First-principles data

amorphous In-Ga-Zn oxide (In:Ga:Zn = 1:3:6), Zn atom (bonded to 4 O; 3.94 Å from the defect) at an O vacancy holding one H (charge +1; as H on metal; the missing O was bonded to 1 In, 2 Ga and 1 Zn; nearest metals Ga at 1.8 Å, Zn at 1.9 Å, In at 2.6 Å, Ga at 2.9 Å and Ga at 3.3 Å)
functional: r2SCAN
remark: not checked against measurements; a learned potential made the glass; includes a lasting rearrangement of the glass; without the cell's charged background, about 0.2 eV higher per unit of positive charge; with the core hole its sign may differ
ΔE_B(Zn 1s, initial state) with respect to the pristine-film Zn average: 0.20 eV
Zn 1s binding energy shift in the initial-state approximation, relative to the same atom without the defect: -0.03 eV

amorphous In-Ga-Zn oxide (In:Ga:Zn = 1:3:2), Zn atom (bonded to 4 O; 3.48 Å from the defect) (the lower in shift of 2 such) at an O vacancy (charge 0; the missing O was bonded to 3 Ga; nearest metals Ga at 1.4 Å, Ga at 1.7 Å, Ga at 1.9 Å, Zn at 3.5 Å and Zn at 3.5 Å)
functional: r2SCAN
remark: not checked against measurements; a learned potential made the glass; with the core hole its sign may differ
ΔE_B(Zn 1s, initial state) with respect to the pristine-film Zn average: -0.25 eV
Zn 1s binding energy shift in the initial-state approximation, relative to the same atom without the defect: -0.01 eV

amorphous In-Zn oxide (In:Zn = 1:2), Zn atom (bonded to 5 O; 2.96 Å from the defect) at interstitial H (charge -1; as a hydroxyl; nearest metals Zn at 2.4 Å, In at 2.4 Å, In at 2.8 Å, Zn at 3.0 Å and In at 3.0 Å)
functional: r2SCAN
remark: not checked against measurements; a learned potential made the glass; it may ionize in a larger cell; metals trap two of the electrons, and in HSE06 such forms are almost never as stable as charge +1; without the cell's charged background, about 0.2 eV higher per unit of positive charge; with the core hole its sign may differ
ΔE_B(Zn 1s, initial state) with respect to the pristine-film Zn average: -0.59 eV
Zn 1s binding energy shift in the initial-state approximation, relative to the same atom without the defect: 0.11 eV

non-crystalline In-Zn oxide of metal composition In:Zn = 1:3, Zn atom (bonded to 4 O; 3.93 Å from the defect) at an O vacancy holding one H (charge -1; as H on metal; the missing O was bonded to 1 In and 3 Zn; nearest metals In at 1.4 Å, Zn at 1.8 Å, Zn at 2.1 Å, Zn at 2.7 Å and Zn at 3.3 Å)
functional: r2SCAN
remark: not checked against measurements; a learned potential made the glass; it may ionize in a larger cell; metals trap two of the electrons, and in HSE06 such forms are almost never as stable as charge +1; without the cell's charged background, about 0.2 eV higher per unit of positive charge; with the core hole its sign may differ
ΔE_B(Zn 1s, initial state) with respect to the pristine-film Zn average: 0.06 eV
Zn 1s binding energy shift in the initial-state approximation, relative to the same atom without the defect: -0.11 eV

low-density amorphous structure of InGaZnO4 at 4.75 grams per cubic centimetre, Zn atom (bonded to 4 O; 3.67 Å from the defect) at interstitial H (charge -1; as a hydroxyl; nearest metals Zn at 2.5 Å, Zn at 2.5 Å, Zn at 3.2 Å, Ga at 3.6 Å and In at 3.6 Å)
functional: r2SCAN
remark: not checked against measurements; a learned potential made the glass; metals trap two of the electrons, and in HSE06 such forms are almost never as stable as charge +1; without the cell's charged background, about 0.2 eV higher per unit of positive charge; with the core hole its sign may differ
ΔE_B(Zn 1s, initial state) with respect to the pristine-film Zn average: 0.28 eV
Zn 1s binding energy shift in the initial-state approximation, relative to the same atom without the defect: 0.01 eV

a-In–Ga–Zn–O with cation ratio In:Ga:Zn = 2:1:1, Zn atom (bonded to 4 O; 3.28 Å from the defect) at an O vacancy holding one H (charge +1; as H on metal; the missing O was bonded to 2 In and 2 Zn; nearest metals Zn at 2.0 Å, In at 2.2 Å, In at 2.2 Å, Zn at 2.5 Å and Zn at 3.5 Å)
functional: r2SCAN
remark: not checked against measurements; a learned potential made the glass; without the cell's charged background, about 0.2 eV higher per unit of positive charge; with the core hole its sign may differ
ΔE_B(Zn 1s, initial state) with respect to the pristine-film Zn average: -0.06 eV
Zn 1s binding energy shift in the initial-state approximation, relative to the same atom without the defect: 0.07 eV

amorphous Ga-Zn oxide (Ga:Zn = 1:5), Zn atom (neighbours O at 1.96 and 1.96 Å; H at 1.62 and 1.72 Å; nearest metal Zn at 2.75 Å; 1.62 Å from the defect) at an O vacancy holding two H (charge 0; as two H on metals; the missing O was bonded to 4 Zn; nearest metals Zn at 1.7 Å, Zn at 1.8 Å, Zn at 2.8 Å, Zn at 2.9 Å and Zn at 3.7 Å)
functional: r2SCAN
remark: not checked against measurements; a learned potential made the glass; with the core hole its sign may differ
ΔE_B(Zn 1s, initial state) with respect to the pristine-film Zn average: 1.17 eV
Zn 1s binding energy shift in the initial-state approximation, relative to the same atom without the defect: 0.06 eV

amorphous In-Ga-Zn oxide (In:Ga:Zn = 5:1:3), Zn atom (bonded to 4 O; 3.37 Å from the defect) at interstitial H (charge -1; as a hydroxyl; nearest metals Ga at 2.4 Å, Ga at 2.5 Å, In at 2.6 Å, Zn at 3.0 Å and In at 3.1 Å)
functional: r2SCAN
remark: not checked against measurements; a learned potential made the glass; it may ionize in a larger cell; metals trap two of the electrons, and in HSE06 such forms are almost never as stable as charge +1; includes a lasting rearrangement of the glass; without the cell's charged background, about 0.2 eV higher per unit of positive charge; with the core hole its sign may differ
ΔE_B(Zn 1s, initial state) with respect to the pristine-film Zn average: 0.34 eV
Zn 1s binding energy shift in the initial-state approximation, relative to the same atom without the defect: 0.30 eV